Task: estimate the rev-vdW-DF2 result for the band of the Si-O stretch of O bonded to Hf and Si (mixed with the Hf-O stretch of O bonded to Hf and Si; one mode per cell) at the reacting site after the step O-HfCl3* + H → O-HfCl2* + HCl (earlier: HfCl4 binds at O-H and loses Cl as HCl) on α-cristobalite SiO2(101) with 4.9 single silanols per nm² (1.6 nm² cell) (remark: such values missed their lab check in r2SCAN+rVV10; the product may have lower forms).
Answer: harmonic frequency 1001 cm^-1

Q: What does r2SCAN+rVV10 give for the band of the C-C stretch of CH3 bonded to C (the lower in wavenumber of 2 such; 2 modes per cell) at the reacting site before the step O-SiH2(NEt2)* + H2O → O-SiH2(OH)* + HNEt2 (earlier: SiH2(NEt2)2 binds at O-H and loses NEt2 as HNEt2) on a-InGaZnO4 surface at a coverage of 6.9 OH/nm² (A_cell = 1.2 nm²) (remark: such values missed their lab check in r2SCAN+rVV10; one small patch, and a learned potential made the glass)?
A: The harmonic freq. (intensity-weighted avg.) is 937 cm^-1.

Task: estimate the rev-vdW-DF2 result for the band of the umbrella of CH3 bonded to N (3 modes per cell) at the reacting site after the step N-H* + Hf(NEtMe)4 → N-Hf(NEtMe)3* + HNEtMe on NH2/H-terminated Si(100)-(2×1) (one of each per dimer, all NH2 on the same side of the dimer row) (A_cell = 1.2 nm²) (remark: the product may have lower forms).
Answer: harmonic freq. (intensity-weighted avg.) 1396 cm^-1